With r2SCAN, we obtain for a neutral vacant Ti site (Va_Ti) (site 3 of 4) in triclinic Ti3Se5 [#2] (simulation box of 32 atoms) a mean outward shift of the defect site's first shell of neighbours of -0.008 Å and a largest shift of a host atom of 0.237 Å. Calculations on Au replacing Pd (Au_Pd) (site 5 of 7) in orthorhombic Ag3Pd13 [#38] (1 in every 26 substituted) with HSE06 yield a density of states within about 0.4 eV of the Fermi level of 0.941 states/eV per atom. With PBEsol+DMFT, we obtain for Co replacing Cu (Co_Cu) in trigonal CuCaAs [#157] (1 in every 9 substituted) a largest lasting moment of a d shell in the paramagnet of 1.868 μB and a largest instantaneous moment of a d shell of 1.972 μB. Calculations on orthorhombic Pb3SnNb2 [#43] with r2SCAN yield a transverse speed of sound in a polycrystal of 2.007 km/s and an elastic Debye temperature of 231.7 K. With r2SCAN, we obtain for a neutral Y-on-Mn antisite in YMnCo4 [F-43m] (24-atom cell, from the pure elements) a formation energy of 0.17 eV. With EV93, we obtain for monoclinic Pt2Hf3Se10 [#12] (remark: doubtful) a mean electronic relative permittivity of 11.22 and a long-wavelength refractive index (mean over directions) of 3.350. With r2SCAN, we obtain for tetragonal CdAlPd6 [#123] a density of 10.56 g/cm³, a mean distance to the nearest neighbour of 2.711 Å, a mean distance from Cd to its 12 nearest neighbours of 2.839 Å and a mean distance from Al to its 12 nearest neighbours of 2.747 Å. With WC, we obtain for AgSbF4 [P4/mmm] a bulk modulus of 84 GPa. With HISS, we obtain for a (0001) film of MgAg3 (about 7 Å thick) a computed band gap of 0.00 eV. With r2SCAN, we obtain for monoclinic ZnNi2Co3Si9 [#5] (middle impurity pair) (remark: doubtful: the cell, or its vacuum, may be too small for this result) an interaction energy of the pair (negative for attraction) of 0.158 eV. Calculations on Zr2TaSi2 [P4/mbm] with r2SCAN+SOC yield a density of states within about 0.2 eV of the Fermi level of 0.392 states/eV per atom. With r2SCAN, we obtain for a (1 1 0)-oriented tetragonal Zn4IrY5 surface [#123] (9.9 Å thick film) a work function of 3.47 eV. With r2SCAN+rVV10, we obtain for TiFe4In [F-43m] (remark: doubtful) a density of states within about 0.4 eV of the Fermi level of 0.765 states/eV per atom, a spin polarisation near the Fermi level of -32.32 % and a largest spin moment on one atom of 2.435 μB. Calculations on cubic platinum(IV) selenide (PtSe2) [#205] with rMS-RPBEl yield a formation energy of -0.07 eV per atom. Calculations on W replacing As (W_As) in monoclinic Sb2AsS2 [#12] (1 in every 6 substituted) with rVV10 yield a density of states within about 0.4 eV of the Fermi level of 0.287 states/eV per atom. With r2SCAN, we obtain for neutral antisite In on the Pd sublattice (In_Pd) in tetragonal In7Pd2Ca [#139] (30-atom supercell, referenced to the pure elements) a formation energy of 1.74 eV. With HSE06, we obtain for Cl replacing S (Cl_S) (site 5 of 8) in trigonal ZnCd3S4 [#156] (1 in every 24 substituted) a computed widest gap near the Fermi level of 1.862 eV and a computed gap between filled and empty levels of 0.000 eV. With r2SCAN+rVV10, we obtain for Pb replacing Ga (Pb_Ga) in monoclinic TaGaBaO5 [#15] (1 in every 4 substituted) a net spin moment of the cell of 1 μB and a largest spin moment on one atom of 0.170 μB. With HSE06, we obtain for monoclinic Ga2S2Te [#9] a computed smallest direct gap of 2.676 eV. Calculations on PtRh4 [I4/m] with r2SCAN yield a density of states within about 0.4 eV of the Fermi level of 1.425 states/eV per atom. Calculations on Hf replacing W (Hf_W) in tetragonal barium tungsten oxide (1 in every 4 substituted) with r2SCAN yield a lattice constant c of 12.59 Å, a mean distance from the doped site to its 4 nearest neighbours of 1.968 Å and a change in volume per atom of 1.486 %. With PBEsol, we obtain for orthorhombic GaY3 [#65] a bulk modulus of 50 GPa. With AM05, we obtain for P replacing Se (P_Se) (3-fold site) in a sheet of Ta2PtS2Se4 (x_P = 25%) (remark: doubtful) a work function of 5.60 eV. With HSE06, we obtain for N substituting for As (site 3 of 8) in In5Al3As8 [R3m] (1 in 24) a computed widest gap near the Fermi level of 0.511 eV and a computed gap between filled and empty levels of 0.511 eV. Calculations on the (11-20) surface of Pt2CuZn [R-3m] (8.3 Å film) with r2SCAN+SOC yield a density of states within about 0.2 eV of the Fermi level of 0.521 states/eV per atom. Calculations on In3Al2GaAs3Sb3 [P31m] with HSE06 yield a formation energy of -0.33 eV per atom. With MACE-MPA-0 (machine-learned potential), we obtain for tetragonal NaBTiO4 [#82] a lowest optical phonon at the zone centre (negative if imaginary) of 115.0 cm⁻¹. With LAK, we obtain for a neutral vacant Rh site (Va_Rh) (site 3 of 3) in orthorhombic Al6PtRh5 [#65] (36-atom supercell, referenced to the pure elements) (remark: doubtful: it includes the strain energy of another functional's geometry) a formation energy of 1.75 eV. With HSE06, we obtain for a (1 0 0)-oriented monoclinic Tl3AgTe2 surface [#14] (9.9 Å thick film) an electron affinity of 3.52 eV. Calculations on N replacing O (N_O) (site 6 of 8) in triclinic tin(IV) oxide (SnO2) [#1] (x_N = 6.25%) with LDA (remark: doubtful: differences from other cells or methods may come from unequal k-meshes, smearings or other settings) yield a largest spin moment on one atom of 0.985 μB. With PBEsol, we obtain for monoclinic Cd2Pb2SnS5 [#8] a formation energy of -0.51 eV per atom. With PET-OMat-S (machine-learned potential), we obtain for neutral antisite Sn on the Ge sublattice (Sn_Ge) (next to 6 Se) in triclinic Sn3Ge3Se5Te [#1] (36-atom supercell, referenced to the pure elements) a formation energy of -0.45 eV.